{"compound": "hydroxylated bixbyite Y2O3(111), with 3.1 bridging OH per nm²", "system": "C atom (in C6H6N; bonded to H and 2 C, and to Y of the surface; one of 2 alike) of the adsorbed product of the step OH* + aniline → NHPh* + H2O, coverage 0.52 per nm²", "method": "PBEsol ΔSCF on r²SCAN+rVV10 geometries", "remark": "its lab check passed, but had no case like this; the product may have lower forms", "core-level C 1s binding energy (from the vacuum level of the adsorbate-free surface, calibrated to one measured line) [eV]": 288.39}
{"compound": "uncovered Ru(0001) compared with a SiOCH surrogate, methylated amorphous SiO2 carrying 2.8 Si-bound CH3 and 1.4 OH per nm²", "system": "initial uptake of tricarbonyl(trimethylenemethane)ruthenium after the inhibitor C6H6 (100 Pa; a layer with a one-molecule gap in each cell wherever it stays), precursor pressure at the surface 10 Pa", "method": "transition-state theory on rev-vdW-DF2//r²SCAN+rVV10 (no better than guessing on published processes)", "remark": "this method missed its lab check on sticking probabilities; first steps on ideal surfaces, not a film's selectivity; one patch of a glass that a learned potential made; the slab may have a lower form; this approach missed its lab check on selectivity; uptake on Ru(0001) may be too high; uptake on SiOCH may be too low", "log10 of the uptake rate on Ru(0001) over that on SiOCH (150 °C)": 11.3}
{"compound": "amorphous multicomponent oxide with In, Ga and Zn cations in a mole ratio of 2:1:2", "system": "Zn atom (bonded to 4 O; 2.31 Å from the defect) at interstitial H (charge -1; as a hydroxyl; nearest metals Zn at 2.3 Å, Zn at 2.4 Å, In at 2.5 Å, In at 2.7 Å and In at 3.3 Å)", "method": "HSE06 on r²SCAN geometries", "remark": "such values missed their lab check; a learned potential made the glass; metals trap two of the electrons, and in HSE06 such forms are almost never as stable as charge +1; includes a lasting rearrangement of the glass; the sign means little, as η is near 1", "quadrupole coupling C_Q of ⁶⁷Zn [MHz]": 21.7}
{"compound": "C2H4(ad) → 2 CH2(ad) on RuSi(110) (CsCl type, Ru/Si-terminated)", "method": "r²SCAN+rVV10//rev-vdW-DF2", "remark": "the same calculation in rev-vdW-DF2 missed its lab check", "activation barrier from the adsorbed reactant [eV]": 2.14, "energy of the transition state relative to the gas-phase reactant [eV]": 1.05}
{"compound": "H2O* + F* → HF* + OH* on Mo(110) (10.7 F/nm² precoverage)", "system": "supercell area of 1.12 nm²", "method": "harmonic transition-state theory on optB88-vdW//rev-vdW-DF2", "remark": "the same calculation in rev-vdW-DF2 missed its lab check on clean surfaces' barriers; the layer rearranges into a higher form than its reference, and a lower one may exist; the layer has a lower arrangement that the search missed", "log10 of the forward rate constant in s⁻¹ (200 °C, per site at unit coverages)": 6.9, "log10 of the forward rate constant in s⁻¹ (300 °C, per site at unit coverages)": 8.3, "log10 of the forward rate constant in s⁻¹ (400 °C, per site at unit coverages)": 9.2}
{"compound": "a-HfO2-coated a-InGa3Zn2O8", "system": "model's 3 Ga atoms bonded to six O in the amorphous InGa3Zn2O8 in a stack", "method": "PBEsol on HSE06 geometries", "remark": "atoms' shifts narrowly missed their lab check; one small model of the interface", "mean initial-state Ga 2p binding-energy shift (relative to the mean line inside the amorphous InGa3Zn2O8) [eV]": -0.51, "lowest initial-state Ga 2p binding-energy shift (relative to the mean line inside the amorphous InGa3Zn2O8) [eV]": -0.63, "highest initial-state Ga 2p binding-energy shift (relative to the mean line inside the amorphous InGa3Zn2O8) [eV]": -0.28}
{"compound": "amorphous multicomponent oxide with In, Ga and Zn cations in a mole ratio of 3:1:2", "system": "Zn atom (bonded to 4 O at 1.94 to 2.00 Å) (the higher in coupling of 2 such), melt-quench model no. 2, without defects", "method": "HSE06 on r²SCAN geometries", "remark": "such values missed their lab check; a learned potential made the glass", "quadrupole coupling C_Q of ⁶⁷Zn [MHz]": 30.5}
{"compound": "pristine platinum (111) substrate", "system": "surface Pt atom (bonded to 9 Pt, and to Cl of the adsorbate; level with the adsorbate-free surface's top heavy atom; one of 3 alike) beside the adsorbed product of the step MoO2Cl2 → MoO2Cl* + Cl*, adsorbed at an areal density of 0.94/nm²", "method": "PBEsol ΔSCF on r²SCAN+rVV10 geometries", "remark": "its lab check passed, but had no case like this; the program warned about the relaxation's electronic state; the product may have lower forms", "core-level Pt 4f7/2 binding energy (from the Fermi level, calibrated to one measured line) [eV]": 70.94, "core-level Pt 4f7/2 binding-energy shift (relative to the substrate's own line) [eV]": -0.13}
{"compound": "monoclinic (P21/c) HfO2 with Mg on 9.38% of the cation sites and compensating vacancies on 4.69% of the O sites", "system": "stress-free, one quasi-random Hf29Mg3O61 cell", "method": "PBEsol", "remark": "not checked against measurements", "calculated band gap (counting any defect levels) [eV]": 3.71}
{"compound": "gas-phase reaction [ZnCl(NEtMe)]2 → 2 ZnCl(NEtMe)", "method": "CCSD(T)//PBE0-D3(BJ)", "remark": "not checked against measurements", "dissociation enthalpy at 298 K [kJ/mol]": 204.9}
{"compound": "amorphous InGaZnO4", "system": "O atom (bonded to 2 In, 1 Ga and 1 Zn; 3.26 Å from the defect) (the higher in shift of 2 such) at an O vacancy holding two H (charge +2; as one H on metal and a hydroxyl; the missing O was bonded to 1 Ga and 3 Zn; nearest metals Zn at 1.8 Å, Zn at 1.9 Å, Zn at 2.7 Å, Ga at 3.1 Å and In at 3.4 Å)", "method": "r²SCAN", "remark": "not checked against measurements; a learned potential made the glass; without the cell's charged background, about 0.2 eV higher per unit of positive charge; with the core hole its sign may differ", "initial-state O 1s binding-energy shift (relative to its element's mean in the defect-free film) [eV]": 0.56, "initial-state O 1s binding-energy shift (relative to the same atom without the defect) [eV]": 0.04}
{"compound": "first transition state in the aqueous cleavage of the Si-C bond of Si(CH2SiH3)2(OH)-CH2SiH3 (a cluster model of SiC or SiCO) by HF2⁻", "system": "3 further explicit waters, etchant at 1 mol/L, associative path; at this point: Si-F forms", "method": "B3LYP-D4/C-PCM", "Si-C distance (bond to the leaving group) [Å]": 1.871, "magnitude of the imaginary frequency [cm-1]": 41, "Si-F distance (forming bond) [Å]": 2.493, "angle between the forming bond and the bond to the leaving group [degrees]": 82}
{"compound": "gaseous ScI", "system": "name: scandium monoiodide", "method": "CCSD(T)//ωB97X-D3(BJ)", "remark": "not checked against measurements; a ground state's spin is unsure; probably a little low, as the bonds to iodine come out too short", "vertical electron affinity [eV]": 1.37}
{"compound": "amorphous HfO2 bearing 6.7 OH per nm², with adsorbed TaCl5", "system": "intact molecule, surface coverage 0.84 nm^-2", "method": "r²SCAN+rVV10", "remark": "one small patch, and a learned potential made the glass; a bond of the surface opens", "deformation energy of the surface [eV]": 2.12, "deformation energy of the adsorbate [eV]": 1.46, "interaction energy of the deformed adsorbate and surface [eV]": -6.05, "nonlocal dispersion term of the adsorption energy [eV]": -0.39, "zero-point energy change on adsorption [eV]": 0.02, "highest harmonic wavenumber of the adsorbate [cm-1]": 375}
{"compound": "pristine rhodium (111) substrate", "system": "C atom (bonded to 3 H and N; one of 4 alike) of intact adsorbed SiMe2(NMe2)2, adsorbed at an areal density of 1.01/nm²", "method": "r²SCAN ΔSCF on r²SCAN+rVV10 geometries", "remark": "its lab check passed, but had no case like this", "core-level C 1s binding energy (from the Fermi level, calibrated to one measured line) [eV]": 285.71}
{"compound": "non-crystalline Al2O3 with 7.2 surface OH groups per square nanometer", "system": "reaction PhSH → SPh* + H* (by S-H scission; PhSH = benzenethiol), surface cell area 1.11 nm²", "method": "ωB97M-V//r²SCAN+rVV10", "remark": "not checked against measurements; one patch of a glass that a learned potential made; the slab has a lower form", "reaction energy (from the separated reactants to the adsorbed products) [eV]": -0.99}
{"compound": "NiSi2", "space_group": "Fm-3m", "system": "averaged over orientations, single crystal with fully diffuse surfaces", "method": "RPBE + a Boltzmann size-effect model", "remark": "not checked against measurements; its bulk resistivity comes from a calculation that missed its lab check", "square-wire resistivity at 295 K (5 nm wide) [μΩ cm]": 37.2, "square-wire resistivity at 295 K (10 nm wide) [μΩ cm]": 24.3, "square-wire resistivity at 295 K (20 nm wide) [μΩ cm]": 17.7, "square-wire resistivity at 295 K (50 nm wide) [μΩ cm]": 13.9}
{"compound": "N-MoO2Br* on amorphous Si3N4 (4.3 NH2 nm⁻², 4.3 NH nm⁻²) formed from MoO2Br2 and N-H* by HBr elimination", "system": "H2 adsorbed, surface cell area 1.16 nm²", "method": "transition-state theory on ωB97M-V//r²SCAN+rVV10", "remark": "not checked against measurements; one patch of a glass that a learned potential made; the precursor's own reaction is doubtful; the slab has a lower form", "Arrhenius activation energy of molecular desorption (250 °C) [eV]": 0.03, "log10 of the rate constant of molecular desorption in s⁻¹ (150 °C)": 12.5, "log10 of the rate constant of molecular desorption in s⁻¹ (250 °C)": 12.6, "log10 of the rate constant of molecular desorption in s⁻¹ (350 °C)": 12.6, "log10 of the rate constant of molecular desorption in s⁻¹ (450 °C)": 12.6}
{"compound": "adsorbed CCCHCO on W(110)", "method": "rev-vdW-DF2", "shortest bond from adsorbate C to surface W [Å]": 2.04, "shortest bond from adsorbate O to surface W [Å]": 1.98, "longest C-C bond length within the adsorbate [Å]": 1.45, "C-H bond length within the adsorbate [Å]": 1.10, "C-O bond length within the adsorbate [Å]": 1.38}
{"compound": "aqueous reaction of HF2⁻ and NH4⁺ with SiF3-N(SiH3)2 (a model cluster for Si3N4) that breaks the Si–N bond", "system": "explicit solvation by 3 extra waters, 1 molar etchant in preassociated form, associative channel", "method": "LC-ωPBE-D3(BJ)/SMD//B3LYP-D4", "remark": "this method missed its lab check", "Gibbs energy of the fourth transition state relative to the separated reactants (Si-N breaks, 25 °C) [kJ/mol]": -40.2, "Gibbs energy of the product complex relative to the separated reactants (25 °C) [kJ/mol]": -63.3}
{"compound": "amorphous indium zinc oxide with an atomic In:Zn ratio of 1:2", "system": "O atom (bonded to 2 In and 2 Zn; 3.05 Å from the defect) at an O vacancy holding two H (charge +2; as one H on metal and a hydroxyl; the missing O was bonded to 2 In and 2 Zn; nearest metals Zn at 1.9 Å, In at 2.0 Å, In at 2.3 Å, Zn at 3.0 Å and Zn at 3.5 Å)", "method": "r²SCAN", "remark": "not checked against measurements; a learned potential made the glass; without the cell's charged background, about 0.2 eV higher per unit of positive charge; with the core hole its sign may differ", "initial-state O 1s binding-energy shift (relative to its element's mean in the defect-free film) [eV]": 0.28, "initial-state O 1s binding-energy shift (relative to the same atom without the defect) [eV]": 0.20}
{"compound": "I-covered TiN(100) surface with N/Ti termination (atomic I adlayer)", "system": "supercell area of 1.07 nm²", "method": "rev-vdW-DF2", "work function (3.7 per nm²) [eV]": 5.60, "mean Bader charge per adsorbate (3.7 per nm²) [e]": -0.47, "work function (4.7 per nm²) [eV]": 5.57, "mean Bader charge per adsorbate (4.7 per nm²) [e]": -0.42, "work function (5.6 per nm²) [eV]": 5.56, "mean Bader charge per adsorbate (5.6 per nm²) [e]": -0.39}
{"compound": "free-standing Hf0.5Zr0.5O2 slab (parent phase: polar orthorhombic Pca21, orientation: (111), cation layers: 4)", "system": "c-axis polarization, alternating hafnium and zirconium planes, uptake of 4 H2O per face, negative face gaining 1 H⁺ from the positive face, both per 45 Å² cell", "method": "one-shot HSE06 on r²SCAN+rVV10 orbitals and geometries", "remark": "not checked against measurements; some molecules are loosely bound and turn easily; sensitive to the arrangement of H; the k-mesh can miss a band edge", "ionisation energy (polarization's positive face) [eV]": 6.76, "ionisation energy (polarization's negative face) [eV]": 6.15, "electron affinity (polarization's positive face) [eV]": 1.14, "electron affinity (polarization's negative face) [eV]": 0.53, "calculated band gap (counting any surface states) [eV]": 5.62}
{"compound": "gas-phase dissociation CuCp(PH3) → Cu(PH3) + Cp", "method": "r²SCAN-D4//ωB97X-D3(BJ)", "remark": "not checked against measurements", "bond dissociation energy at 0 K [eV]": 3.63}
{"compound": "α-quartz GeO2", "space_group": "P3121", "system": "Cl migration by the vacancy mechanism, path: the lowest for long-range travel along one line, on O's site, paired with a vacancy of O, charge +1", "method": "PBEsol", "remark": "not checked against measurements", "migration barrier [eV]": 3.05}
{"compound": "P63mc 4H-SiC with 0.781% substitution of Si by B (3.8×10²⁰ cm⁻³)", "system": "periodic array of neutral dopants, site beside 4 C (hexagonal), at the undoped r2SCAN lattice, site symmetry 3m", "method": "r²SCAN", "remark": "not checked against measurements; another form is close in energy, and other methods may prefer it", "lattice strain along c if the cell were freed [%]": -0.053, "lattice strain perpendicular to c if the cell were freed [%]": -0.092, "linear lattice strain per dopant density [Å³]": -2.09, "calculated change in the band gap from the dopants' lattice strain alone [eV]": -0.002}
{"compound": "graphite(0001) surface", "system": "one impact of a neutral 56 eV Ar atom, incident along the normal, aimed at a point 0.1 Å from the highest C atom, on a line that passes 0.10 Å from C at the top and 1.36 Å from C at the top, slab at 0 K", "method": "r²SCAN molecular dynamics", "remark": "not checked against measurements; the total energy wasn't well conserved; one trajectory, not a mean", "kinetic energy of the reflected Ar [eV]": 5.62, "share of its energy that the reflected Ar keeps [%]": 10.0}
{"compound": "the gas-phase ion-pair formation e⁻ + SeH(SiMe3) → Se(SiMe3)⁺ + H⁻ + e⁻", "method": "r²SCAN-D4//ωB97X-D3(BJ)", "remark": "not checked against measurements", "thermochemical threshold energy at 0 K [eV]": 10.94}
{"compound": "surface reaction BBB* → B2* + B* on the Si-terminated PtSi(011) surface (axes b < a < c)", "method": "harmonic transition-state theory on optB88-vdW//rev-vdW-DF2", "remark": "the same calculation in rev-vdW-DF2 missed its lab check on barriers; the surface itself rearranges; a lower minimum than the products' lies just after the saddle", "log10 of the backward rate constant in s⁻¹ (300 °C, per site at unit coverages)": 12.2}
{"compound": "gas-phase oxygen transfer Ru(tmm)(CO)2 + N2O → RuO(tmm)(CO)2 + N2", "system": "tmm: trimethylenemethane", "method": "PBE0-D3(BJ)//ωB97X-D3(BJ)", "remark": "the same calculation in ωB97M-V missed its lab check on transition metals' reaction enthalpies; a species has a lower, rearranged form", "reaction enthalpy at 298 K [kJ/mol]": -58.1}
{"compound": "acetylacetone (enol) adsorbed on bare NiSi(010), in the setting Pnma, whose b is the shortest axis", "system": "intact molecule, surface coverage 0.89 nm^-2", "method": "rev-vdW-DF2", "remark": "not checked against measurements; may include a relaxation of the slab itself; the thin slab distorts; the surface is metastable, as it has a lower form", "adsorption energy (negative if bound) [eV]": -2.06}
{"compound": "gaseous SbCl3(OH2)⁻", "system": "doublet, in loosely held pieces, anion of: aquatrichloroantimony", "method": "ωB97X-D3(BJ)", "zero-point energy [eV]": 0.724, "lowest harmonic wavenumber [cm-1]": 12, "highest harmonic wavenumber [cm-1]": 3864}